Task: estimate the r2SCAN meta-GGA result for the D023 Al3Zr(114) / 4 atomic planes of hcp Ru(0001) / D023 Al3Zr(114) junction (bottom layer first, surface-cell ratio 2:18:2, strain ≤ 3%, close-packed directions parallel, both leads aligned) (remark: an idealized interface; a lower structure may exist).
Answer: net charge per unit area of the bottom Al₃Zr from Bader analysis 10.8 e/nm², areal Bader charge density of the Ru -21.5 e/nm² and net Bader charge per unit area on the top Al₃Zr 10.8 e/nm²